{"formula": "Fe5Pt4", "sg": "I4/mmm", "xc": "r2SCAN", "remark": "metallic, and in good metals electrons carry most of the heat", "Pugh ratio (K/G)": 3.23, "vl [km s⁻¹]": 4.54, "sound velocity vT (shear mode) [km s⁻¹]": 2.13, "average elastic wave velocity vm [km s⁻¹]": 2.39, "characteristic Debye temperature Θ [K]": 297, "theoretical minimum κL [W/(m·K)]": 0.85}
{"formula": "K3NaTh2Te6", "sg": "C2/m", "xc": "r²SCAN+rVV10", "number of 3p electrons per potassium atom in filled states": 6.0, "potassium 3p band centre (filled states only, valence band top at zero) [eV]": -13.60, "number of 6d electrons per thorium atom in filled states": 2.4, "number of 5f electrons per thorium atom in filled states": 0.6, "thorium 5f band centre (filled states only, valence band top at zero) [eV]": -0.99, "number of 5s electrons per tellurium atom in filled states": 1.7}